compound; symmetry; case; functional; result
Tl4MnS3; P3m1, trigonal; -; r2SCAN; "largest atomic moment 4.10 μB; magnetisation 0.00 T; lead of parallel spins over the best other order -210 meV per magnetic atom"
SnVF8; Cmmm, orthorhombic; -; r2SCAN+rVV10; volume 12 Å³ per atom
LiWF4; Cmmm, orthorhombic; -; r2SCAN+U; energy of formation -2.7 eV per atom
Eu3SiO; Pm-3m; -; r2SCAN; volume 23 Å³ per atom
Tl2BrCl; Amm2, orthorhombic; -; r2SCAN+rVV10; "density 6.99 g/cm³; energy above competing phases 20 meV/atom; cohesive energy 2.94 eV/atom"
CrAs2O7; P1, triclinic; element: Na; r2SCAN+U; calculated band gap once filled with Na 3.03 eV
alpha-tin; Fd-3m, cubic; -; r2SCAN; net moment 0.0 μB per atom
NiI2; Fd-3m; -; constrained RPA (on PBEsol's bands without spin); "repulsion U in the frontier d bands by constrained RPA 1.5 eV; Hund's coupling J in the frontier d bands by constrained RPA 0.27 eV; ratio U/W of the frontier d bands by constrained RPA 1.56; ratio of the cost of moving an electron between two ions to its orbitals' spread by hopping 1.89"